First-principles data

At the transition-state theory with Eckart tunneling on PBE0-D3(BJ)//ωB97X-D3(BJ) level, the gas-phase ligand exchange via proton transfer VCl4 + (CH3)2NNH2 → V(CH3N(CH3)NH)Cl3 + HCl (remark: the same calculation in ωB97M-V missed its lab check on rates; overstated, as the saddle lies below the reactants) shows a common logarithm of the high-pressure limiting rate coefficient in cm³ molecule⁻¹ s⁻¹ at 100 °C of -11.6, a common logarithm of the high-pressure limiting rate coefficient in cm³ molecule⁻¹ s⁻¹ at 200 °C of -12.3, a common logarithm of the high-pressure limiting rate coefficient in cm³ molecule⁻¹ s⁻¹ at 300 °C of -12.7 and a common logarithm of the high-pressure limiting rate coefficient in cm³ molecule⁻¹ s⁻¹ at 400 °C of -13.0.
According to r2SCAN+rVV10 on r2SCAN geometries, interstitially incorporated Ni in amorphous InGaZnO4 (electron chemical potential at midgap) (remark: not checked against measurements; a learned potential made the glass) has an energetically favoured charge state of 2 e.
According to RPBE at r2SCAN's lattice, the N–vacancy complex (NO–VIn) in InGaZnO4 (indium gallium zinc oxide) (P2/m) (ordered rows of Ga and Zn, defect charge +1, C1 point symmetry) (remark: the defect has a further local mode, which wasn't calculated) has a ⟨d(N–O)⟩ over 2 O neighbors of the defect N of 1.394 Å.
According to r2SCAN ΔSCF, the In–vacancy complex (InGa–VGa) in beta-gallium sesquioxide (charge -3, on the Ga site with 4 O at 1.84 to 1.87 Å, the Ga site with 4 O at 1.84 to 1.87 Å, the Ga site with 4 O at 1.84 to 1.87 Å and the Ga site with 6 O at 1.94 to 2.08 Å, atom: O with 3 Ga at 1.98 to 2.02 Å and 1 In at 2.11 Å, 1.9 Å from the defect) (remark: such values missed their lab check) has an oxygen 1s core-electron binding energy minus its value at the same site in the defect-free lattice of -1.50 eV, an O 1s core-level binding energy shift relative to the average over O sites in the perfect crystal of -1.39 eV, an initial-state contribution to the O 1s core-level shift relative to the same site in the perfect crystal of -1.51 eV and a final-state term of the O 1s CLS (referenced to the equivalent site in the defect-free bulk) of 0.01 eV.
According to HSE, an O vacancy (charge +1; the missing O was bonded to 2 Ga and 1 Zn; nearest metals Ga at 1.7 Å, Ga at 1.7 Å, Zn at 2.1 Å, Zn at 3.6 Å and Zn at 3.8 Å) in a-GaZnO (Ga:Zn = 2:1) (remark: not checked against measurements; a learned potential made the glass) has an Eq − ½(E_(q−1) + E_(q+1)) (> 0: charge state q never stable) of 2.31 eV.
At the GGA-PBEsol level, the band of the rock of CH3 bonded to N (mixed with the antisymmetric N-C stretch of CH3 bonded to N; the lower in wavenumber of 2 such; 12 modes per cell) at the reacting site after the step Hf(NMe2)4 → Hf(NMe2)3* + NMe2* on AlN(10-10) (bare) (cell covering 0.9 square nanometres) (remark: the product may have lower forms) shows an intensity-weighted average harmonic wavenumber of 1093 cm^-1.
At the HSE06 ΔSCF on r2SCAN+rVV10 geometries level, an N atom (in H3N2; bonded to 2 H and N, and to Ga of the surface; donating an H bond to N) of the adsorbed product of the step N2H4 → NHNH2* + H* (N2H4 dissociates at a bond to H) on bare GaN(10-10) (coverage 1.01 per nm²) (remark: its lab check passed, but had no case like this; the product may have lower forms) shows a N 1s BE (vs. E_vac of the adsorbate-free surface, one-point calibration to experiment) of 405.69 eV and a N 1s BE shift from the substrate signal of 3.90 eV.
According to r2SCAN+rVV10//rev-vdW-DF2, the surface reaction SiH3Cl* → SiH2Cl* + H* on silicon-terminated TaSi2(10-12) precovered with 7.9 CH3O/nm² (1.53 nm² of surface per periodic cell) (remark: the same calculation in rev-vdW-DF2 missed its lab check on clean surfaces' barriers; the layer has a lower arrangement that the search missed; the saddle has no imaginary mode on a rigid slab; the surface itself rearranges; the search may have missed a lower arrangement of the layer; may include a further rebuilding of the surface; the saddle is mainly another motion than the bond's breaking) has a ΔETS relative to the clean surface (gas-phase reference for both) of 0.54 eV.
At the rev-vdW-DF2 level, S on Sb's site in free-standing monolayer antimonene (buckled honeycomb) (remark: not checked against measurements) shows an E_f^0 (α-S and solid Sb references) of 0.33 eV and a neutral-defect formation energy (μ_Sb from the host monolayer, other species from elemental references) of 0.53 eV.
According to r2SCAN ΔSCF on r2SCAN+rVV10 geometries, a C atom (bonded to N and 3 C) of intact adsorbed tBuNH2 on HfO2 (amorphous, 6.7 surface OH per nm²) (surface coverage 0.84 nm⁻²) (remark: its lab check passed, but had no case like this; one small patch, and a learned potential made the glass) has a C 1s BE (vs. E_vac of the adsorbate-free surface, one-point calibration to experiment) of 291.02 eV.
According to optB88-vdW//rev-vdW-DF2, Ru(C2H5)Cp(CO)2 adsorbed on Ru(10-15) precovered with 11.8 H per nm² (1.69 nm² of surface per periodic cell) (remark: the same calculation in rev-vdW-DF2 missed its lab check on clean surfaces) has an adsorption energy ΔE_ads (exothermic negative) of -1.89 eV.
At the r2SCAN with semicore states level, an O atom (bonded to 4 In at 2.18 to 2.31 Å) in amorphous In-Zn oxide (In:Zn = 5:1) (defect-free, quenched sample 6) (remark: such values missed their lab check; a learned potential made the glass) shows an electric quadrupole coupling constant C_Q of the O-17 nucleus of 1.80 MHz.
At the optB86b-vdW on r2SCAN geometries level, migration of the Ag interstitial in W (wolfram) (Pm-3n) (remark: not checked against measurements) shows a solution energy at the highest saddle point, relative to bulk Ag of 9.59 eV.
At the HSE06-D3(BJ)//r2SCAN+rVV10 level, the ligand transfer F* + Al(CH3)3 → CH3* + AlF(CH3)2, which hands CH3 to a top Zr atom (originally bonded to 6 F; already with 1 CH3 in place of as many F) on (100) face of β-ZrF4 (simulation cell with a 1.54 nm² cross-section parallel to the surface) (remark: not checked against measurements; the product has a lower form) shows a ΔE_rxn from the most strongly bound state found to the separated products of 2.05 eV.
According to HSE, the Al–Cu complex (AlZn–CuZn) in ZnO (zinc monoxide) (charge +1, spin 1/2, about Cs symmetry, nucleus: Cu with 4 O at 1.92 to 2.18 Å, part of the defect and with the most spin) (remark: not checked against measurements) has a ⁶³Cu quadrupole coupling constant CQ of 126 MHz and an asymmetry of the EFG tensor of 0.22.
According to PBEsol on HSE06 geometries, N on P's site next to interstitial H in zinc-blende InP (F-43m) (charge 0, spin 1/2, about C3v symmetry, nucleus: P with 4 In at 2.55 to 2.56 Å, 6.34 Å from the atom with the most spin, mean of 3 alike) has a Voronoi spin population of the atom of 0.018 electrons.
According to DD-PBE0 on HSE06 geometries, the Sc–Ta complex (ScHf–TaHf) in HfZrO4 (hafnium zirconate) (Pc) (polar orthorhombic phase, Hf and Zr in alternate (001) planes, charge -1, spin 1/2, about C1 symmetry, nucleus: Zr with 7 O at 2.04 to 2.26 Å, 3.44 Å from the atom with the most spin) (remark: hardly checked against measurements for such a metal; the isotropic part is numerically unsure by about 3 MHz; the isotropic part lacks core polarization) has a ⁹¹Zr Fermi contact term A_iso of -8.28 MHz.
At the r²SCAN level, polar orthorhombic (Pca21) ZrO2 with C on 1.56% of the anion sites and compensating vacancies on 1.56% of the O sites (no applied stress, Zr32CO62 model cell, single-domain crystal, axis convention: 1 the longest axis, 3 parallel to P on the fluorite-referenced branch) (remark: not checked against measurements) shows an elastic stiffness C11 of 341 GPa, an elastic stiffness C22 of 400 GPa, an elastic stiffness C33 of 400 GPa, an elastic stiffness C23 of 134 GPa, an elastic stiffness C13 of 106 GPa and an elastic stiffness C12 of 134 GPa.
According to r²SCAN, N on O's site with added F near the interface of amorphous Al2O3 on amorphous InGaZnO4 (6.5 Å into the amorphous InGaZnO4 from interface 1) (remark: one site in one model; the glass itself may hold the carrier; includes a wider rearrangement of the stack; its depth differs with its charge; the same calculation in HSE06 missed its lab check) has a defect level (+2/-2) above EV of a-InGaZnO4 of 1.46 eV and a defect level (+1/-2) above EV of a-InGaZnO4 of 1.42 eV.
At the HSE06 on r2SCAN geometries level, an extra Mo atom in hydrogenated amorphous silicon nitride (SiN:H) with 20% H (charge 0, mean over cells) (remark: not checked against measurements; the glass is a bond-switching model; a lower path may be missing; the glass settles at the lowest site, which raises the barrier; may be too low, as a lower state was found) shows an effective migration barrier over 10 Å, measured from the lowest site of 3.29 eV.
According to optB88-vdW//rev-vdW-DF2, the reaction SiHCl3* → SiCl3* + H* on Si-terminated IrSi(011) (axes b < a < c) precovered with 2.5 CH2CHCH2 per nm² (1.57 nm² cell) (remark: the same calculation in rev-vdW-DF2 missed its lab check on clean surfaces' barriers; the saddle has no imaginary mode on a rigid slab) has a transition-state energy relative to the adsorbed reactant of 0.85 eV, an apparent activation barrier, referenced to the gas-phase reactant of 0.33 eV and a ΔETS relative to the clean surface (gas-phase reference for both) of 0.79 eV.
At the LAK with a full core hole on r2SCAN geometries level, an O atom (neighbours In at 1.99 Å (which has 4 O), In at 2.12 Å (5 O), In at 2.13 Å (6 O)) in amorphous In-Ga-Zn oxide (In:Ga:Zn = 3:1:1) (defect-free, quenched sample 6, 1 eV broadening, energy scale calibrated to ZnO's measured peak) (remark: not checked against measurements; a learned potential made the glass) shows an O K-edge absorption cross section at the 1st of 3 peaks of 0.91 Mb, an O K-edge XAS intensity at the top of peak 2 of 3 (as a cross section) of 0.76 Mb and an O K-edge XANES peak cross-section (peak 3 of 3) of 0.44 Mb.
At the RPBE//r2SCAN+rVV10 level, the reaction Ga* + 3 F* + TMEDA(g) → GaF3(TMEDA)(g) (TMEDA = tetramethylethylenediamine) at the added Ga atom (originally bonded to 6 F) on (01-12) GaF3 with one additional GaF3 unit (simulation cell with a 2.01 nm² cross-section parallel to the surface) (remark: not checked against measurements) shows an overall reaction energy per removed atom of -0.34 eV.
According to LAK on r2SCAN geometries, an O atom (bonded to 2 In and 1 Ga at 1.83 to 2.22 Å) in a-InGaO (In:Ga = 1:2) (sample 3, generated by quenching, no defect introduced) (remark: such values missed their lab check; a learned potential made the glass) has an electric quadrupole coupling constant C_Q of the O-17 nucleus of 5.13 MHz.
At the r²SCAN level, Pt2Si (diplatinum silicide) (I4/mmm) (sheared along [100] on (011), cell otherwise free to relax) shows a lowest phonon frequency at 8.3% shear strain (small-supercell wavevectors, translational modes excluded, negative if imaginary) of 1.82 THz.
At the PBE0-D3(BJ)//ωB97X-D3(BJ) level, the gas-phase ion-pair formation e⁻ + SbMe2(OSiMe3) → SbMe2⁺ + OSiMe3⁻ + e⁻ (remark: not checked against measurements) shows a thermochemical threshold at 0 K of 8.34 eV.
According to r2SCAN+rVV10, an unsupported 6-cation-layer Hf0.5Zr0.5O2 (101) slab cleaved from the tetragonal P42/nmc phase (indexed with a 3.6 × 3.6 × 5.2 Å unit cell, Hf and Zr alternating plane by plane, unpassivated faces, 2 In at Hf sites plus 1 vacant O site per 45 Å² cell, dopants in the outermost cation layer) (remark: not checked against measurements; includes the doped film's leaving its phase) has a ΔE_sol per In, C-type In2O3 → m-HfO2 of -0.273 eV per In and a change in vacuum-level discontinuity on dopant incorporation (surface near the dopants minus remote surface) of 1.86 eV.
According to r²SCAN, a Ga atom (neighbours O at 1.86, 1.87, 1.99 and 2.04 Å; H at 1.67 Å; nearest metal Zn at 2.85 Å; 1.67 Å from the defect) at interstitial H (charge -1; as H on metal; nearest metals Ga at 1.7 Å, Zn at 1.7 Å, Ga at 2.4 Å, In at 2.9 Å and In at 2.9 Å) in amorphous 3:2:1 indium-gallium-zinc oxide (remark: not checked against measurements; a learned potential made the glass; usually not the lowest form at this charge; without the cell's charged background, about 0.2 eV higher per unit of positive charge; with the core hole its sign may differ) has an initial-state Ga 1s core-level binding energy shift relative to the Ga average in the defect-free film of -0.14 eV and an initial-state chemical shift of the Ga 1s XPS binding energy from the same atom's defect-free value of -0.01 eV.
At the r²SCAN level, an O atom (bonded to 2 In and 1 Ga; 3.95 Å from the defect) at interstitial H (charge +1; as a hydroxyl; nearest metals Zn at 2.4 Å, Zn at 2.5 Å, In at 2.5 Å, Ga at 2.7 Å and In at 2.7 Å) in amorphous 2:1:3 indium-gallium-zinc oxide (remark: not checked against measurements; a learned potential made the glass; includes a lasting rearrangement of the glass; without the cell's charged background, about 0.2 eV higher per unit of positive charge; with the core hole its sign may differ) shows an initial-state O 1s core-level binding energy shift relative to the O average in the defect-free film of 0.06 eV and an initial-state chemical shift of the O 1s XPS binding energy from the same atom's defect-free value of -0.07 eV.
According to binary-encounter-Bethe (BEB) theory on G0W0 levels//ωB97X-D3(BJ), gaseous As(OEt) (name: ethoxoarsenic) (remark: not checked against measurements) has a total electron impact ionisation cross-section at 70 eV of 11.6 Å², a total electron impact ionisation cross-section at 100 eV of 11.2 Å², a total electron impact ionisation cross-section at 200 eV of 8.77 Å², a total electron impact ionisation cross-section at 500 eV of 5.10 Å² and a total electron impact ionisation cross-section at 1000 eV of 3.08 Å².
According to PBE0-D4//rev-vdW-DF2, solid Bi(C5H9O)3 (C5H9O has SMILES CC(C)=CC[O-]) (molecules joined by long bonds, space group P21/c, 4 formula units per primitive cell) (remark: the same calculation in rev-vdW-DF2 missed its lab check on differences between like compounds; the crystal's bond lengths may be wrong, to judge by measurements) has an electronic sublimation energy (no vibrational corrections) of 171.4 kJ/mol, a latent heat of sublimation at 298 K, estimated by subtracting 2RT from the static energy of 166.5 kJ/mol and a D4 dispersion contribution to the static sublimation energy of 126.3 kJ/mol.
At the r2SCAN-D4//rev-vdW-DF2 level, solid Re(C5H4I)(CO)3 (C5H4I has SMILES Ic1cc[cH-]c1) (crystal type: molecular, space group: P212121, formula units per primitive cell: 4) (remark: the same calculation in rev-vdW-DF2 missed its lab check on differences between like compounds) shows an electronic sublimation energy (no vibrational corrections) of 95.4 kJ/mol, a subl. enthalpy (298 K) of 90.3 kJ/mol and a D4 dispersion contribution to the static sublimation energy of 50.6 kJ/mol.